[r2SCAN] Ba1 C4 O4 in I4/mcm: linear pressure coefficient of Eg = 1.2 meV/GPa, theoretical slope of Eg versus the natural logarithm of volume = -0.06 eV, theoretical direct-gap volume deformation potential aV = -0.35 eV, bulk modulus (K) = 51.2 GPa
[r2SCAN] Lu7 Pd2 Te2 in Imm2: imaginary dielectric function ε2 (interband only) at 0.5 eV = 43, imaginary dielectric function ε2 (interband only) at 0.75 eV = 30, imaginary dielectric function ε2 (interband only) at 1 eV = 25, imaginary dielectric function ε2 (interband only) at 1.25 eV = 21, imaginary dielectric function ε2 (interband only) at 1.5 eV = 21, imaginary dielectric function ε2 (interband only) at 2 eV = 13